{"formula": "Ni2BiSb", "sg": "P-6m2, no. 187", "xc": "r²SCAN", "B0 [GPa]": 113}
{"formula": "Zn7Ni11AlCmO32", "sg": "Cm, no. 8", "xc": "r2SCAN+U", "B0 [GPa]": 166}
{"formula": "Cu3Mg16O19", "sg": "P1, no. 1", "xc": "r2SCAN+U", "B0 [GPa]": 167}
{"formula": "Mg3Pt3Au2B", "sg": "C2/m", "xc": "r²SCAN", "B0 [GPa]": 135}
{"formula": "BaSi2S5", "sg": "R-3c, no. 167", "xc": "r²SCAN", "B0 [GPa]": 33}
{"formula": "Ir3Si4", "sg": "Pnma, no. 62", "xc": "r²SCAN", "B0 [GPa]": 192}
{"formula": "Ca2RhCu3", "sg": "R-3m, no. 166", "xc": "r²SCAN", "B0 [GPa]": 90}
{"formula": "Ta4Nb4NiBeSi2", "sg": "P4, no. 75", "xc": "r²SCAN", "B0 [GPa]": 208}